DFT (LDA) predicts that Pt substituting for Ni in Li2NiCuO4 [P2/m] (1 in 4) has a density of states N(E) averaged over approximately E$_F$ ± 0.4 eV of 0.223 states/eV per atom.

DFT-PBEsol predicts that neutral antisite Cu on the Rh sublattice in orthorhombic RhCu$_2$Al$_4$ [Cmmm] (supercell of 42 atoms) has a density of states N(E) averaged over approximately E$_F$ ± 0.4 eV of 0.221 states/eV per atom.

DFT-PBEsol predicts that tetragonal CrMn$_5$Fe$_2$ [I4/mmm] (remark: doubtful) has a density of states N(E) averaged over approximately E$_F$ ± 0.4 eV of 1.163 states/eV per atom, a spin polarization ratio near the Fermi energy of -12.58 % and a largest single-site spin moment (m$_{max}$) of 1.826 μ_B.

DFT-PBEsol gives Ti3VO8 [C222] a density of states N(E) averaged over approximately E$_F$ ± 0.4 eV of 0.321 states/eV per atom, a spin polarization ratio near the Fermi energy of 80.21 %, a largest single-site spin moment (m$_{max}$) of 0.839 μ_B and an energy of mixing ΔE$_{mix}$ (reference states: TiO$_2$ and VO$_2$, both in space group I41/amd) of 22.07 meV/atom.

r2SCAN+SOC predicts that trigonal Mg$_2$Tl [P31m] has a density of states N(E) averaged over approximately E$_F$ ± 0.4 eV of 0.325 states/eV per atom.

HSEsol gives a Pb atom occupying a Ta lattice site in orthorhombic TaIrSi [Pnma] (1 of 8 replaced) a density of states N(E) averaged over approximately E$_F$ ± 0.4 eV of 0.222 states/eV per atom.

DFT-HSE06 predicts that a Co atom occupying a Rh lattice site in rhombohedral Y$_2$Ir$_3$Rh [R$\bar{3}$m] (1 of 4 replaced) has a density of states N(E) averaged over approximately E$_F$ ± 0.4 eV of 0.523 states/eV per atom.

SG4 gives a Pb atom occupying an In lattice site (next to 2 Hg and 4 Te) in triclinic In$_2$HgTe$_2$ [P$\bar{1}$] (1 of 12 replaced) a density of states N(E) averaged over approximately E$_F$ ± 0.4 eV of 0.357 states/eV per atom.